| compound | space group | method | result | observed |
|---|---|---|---|---|
| HgCu2Ba3O6 | P4/mmm, #123 | r²SCAN shifted to the HSE06 gap | ordinary-ray index of refraction at a wavelength of 589 nm 2.78; n (E ∥ c, λ = 589 nm) 2.21 | - |
| MoBaF7 | P21/c, #14 | r²SCAN+U shifted to the HSE06 gap | index of refraction at 589 nm for light polarized perpendicular to the ab-plane 1.66; real part of the refractive index for E ∥ a at 589 nm 1.69; real part of the refractive index for E ∥ b at 589 nm 1.69 | - |
| Ga2YBO6 | C2/c, #15 | r²SCAN shifted to the HSE06 gap | refractive index (589 nm, nearly ⊥ bc plane) 1.78; real part of the refractive index for E ∥ b at 589 nm 1.81; refractive index at 589 nm at 6° to the c axis 1.84 | - |
| Tl3RbCl4 | Cmmm, #65 | r²SCAN+rVV10 shifted to the HSE06 gap | real part of the refractive index for E ∥ a at 589 nm 2.01; real part of the refractive index for E ∥ b at 589 nm 2.02; n (E ∥ c, λ = 589 nm) 2.01 | - |
| Ga2CuAgTe2Se2 | C2, #5 | r²SCAN+rVV10 shifted to the HSE06 gap | real part of the refractive index for E ∥ b at 589 nm 3.45; principal refractive index at 589 nm (3° from a) 3.45; RI at 589 nm (close to the ab-plane normal) 3.53 | - |
| Bi2SnTe4 | R-3m | r²SCAN+rVV10 shifted to the HSE06 gap | ordinary-ray index of refraction at a wavelength of 589 nm 4.94; n (E ∥ c, λ = 589 nm) 5.32 | - |
| FeSe3O9 | Cc, #9 | r²SCAN+U shifted to the HSE06 gap | real part of the refractive index for E ∥ b at 589 nm 2.00; refractive index at 589 nm at 59° to the c axis 2.04; principal refractive index at 589 nm (29° from a) 2.32 | - |
| Sr5Ca3Si4 | Pm | r²SCAN shifted to the HSE06 gap | real part of the refractive index for E ∥ b at 589 nm 3.88; refractive index at 589 nm at 37° to the c axis 4.53; principal refractive index at 589 nm (37° from a) 4.81 | - |
| 14H-silicon carbide | - | r²SCAN shifted to the HSE06 gap | ordinary-ray index of refraction at a wavelength of 589 nm 2.56; n (E ∥ c, λ = 589 nm) 2.59 | SiC (hexagonal, P63mc): refractive index = 2.65 (at 589 nm, in the basal plane, 298 K); SiC (moissanite, P63mc): refractive index = 2.654 (single crystal, at 755 nm, along c) |
| Ba6Y2Al4O15 | P2/c | r²SCAN shifted to the HSE06 gap | principal refractive index at 589 nm (26° from a) 1.85; real part of the refractive index for E ∥ b at 589 nm 1.85; refractive index at 589 nm at 25° to the c axis 1.87 | - |
| C7H2Br2FN | P21/c, #14 | r²SCAN+rVV10 shifted to the HSE06 gap | principal refractive index at 589 nm (32° from a) 1.55; real part of the refractive index for E ∥ b at 589 nm 2.04; refractive index at 589 nm at 34° to the c axis 2.13 | - |
| CuY2O4 | I4/mmm, #139 | r²SCAN shifted to the HSE06 gap | ordinary-ray index of refraction at a wavelength of 589 nm 2.54; n (E ∥ c, λ = 589 nm) 1.92 | - |